DFT results

crystal; symmetry; system; measured; method; remark; result
CaCu5-type lanthanum pentanickel; -; -; -; r2SCAN meta-GGA; -; magnetization M 0.3 μB/atom
tetragonal palladium diarsenide; I4/mmm; -; -; vdW-DF-cx; without LO-TO splitting; maximum zone-center phonon frequency (no LO-TO splitting) 178 cm-1
orthorhombic Li₄MoCo₃P₄; Amm2; -; -; DFT (PBE); -; volume 14 Å^3/atom
cubic perovskite strontium stannate; -; P = 12 GPa; -; DFT (PBE); -; "Hill shear modulus 105.6 GPa; Hill Young's modulus E_H 269.0 GPa; elastic modulus C11 379.8 GPa; elastic modulus C12 107.0 GPa; elastic modulus C44 88.93 GPa"
trigonal ordered MnS₀.₅Te₀.₅; P3m1; -; -; DFT (PBEsol); not the ground state; magnetization M 2.4 μB/atom
orthorhombic Mo₄IrPt₃; Pmm2; -2.25% equibiaxial strain in (001); -; DFT-LDA; -; computed E_g 0.0 eV
ZnSiCl₆; -; 2D slab; -; DFT (PBEsol); -; wavenumber of the lowest-lying optical phonon at the Brillouin zone centre (negative if imaginary) 79.88 cm-1
rhombohedral Fe₄Co₈GaSi₃; R-3m; -; -; DFT (PBE); -; volume 11 Å^3/atom
cubic TbYNi₄; F-43m; -2% equibiaxial strain in (001); -; DFT (PBEsol); -; "mean density of states in a window of roughly ±0.2 eV centred on E_F 1.787 states/eV per atom; spin polarisation near the Fermi level -75.83 %; maximum site-projected spin moment 5.784 μB; energy relative to the unstrained structure 9.172 meV per atom; half-trace of the in-plane stress tensor (compression negative) -3.834 GPa"
orthorhombic NbWO₄; Cmmm; +2% equibiaxial strain in (001); -; DFT (PBE); -; "mean density of states in a window of roughly ±0.2 eV centred on E_F 0.514 states/eV per atom; energy relative to the unstrained structure 14.81 meV per atom; half-trace of the in-plane stress tensor (compression negative) 10.01 GPa"
monoclinic Ge₂Sb₂Se₂Te₃; Cm; -; -; PET-OMat-S (machine-learned potential); -; E_f -0.1 eV/atom
Zr₂VWSe₈; -; 2D slab; -; DFT (PBE); "not the ground state; doubtful"; maximum site-projected spin moment 1.539 μB
orthorhombic LuCu₆Al₆; Immm; +0.8% equibiaxial strain in (001); -; DFT (PBE); -; "lattice constant a 5.117 Å; b-axis lattice constant 8.643 Å; lattice parameter c 8.671 Å; theoretical density 6.218 g/cm3; average nearest-neighbour interatomic distance 2.602 Å; shortest Cu nearest-neighbour distance 2.523 Å"
hexagonal iron selenide; -; -; density 6.7 g/cm³ (hexagonal, 298 K), a = 3.617, c = 5.88 Å (NiAs type); DFT (PBE); -; "theoretical density 6.978 g/cm3; average nearest-neighbour interatomic distance 2.531 Å; lattice constant a 3.839 Å; lattice parameter c 5.028 Å; mean bond length between the Se site and its 6 nearest neighbours 2.548 Å"
cubic lithium oxychloride; Pm-3m; (111) in-plane biaxial strain of +2.25%, no out-of-plane cell relaxation; -; DFT (PBEsol); -; "average nearest-neighbour interatomic distance 2.107 Å; shortest O nearest-neighbour distance 1.950 Å; maximum distance from O to its first-shell neighbors 1.950 Å"
tetragonal Ti₂Ru₄RhAl₃; P4mm; -; -; DFT (PBEsol); -; "lattice constant a 3.017 Å; lattice parameter c 14.93 Å; theoretical density 8.359 g/cm3; average nearest-neighbour interatomic distance 2.585 Å; shortest Rh nearest-neighbour distance 2.628 Å; maximum distance from Rh to its first-shell neighbors 3.017 Å"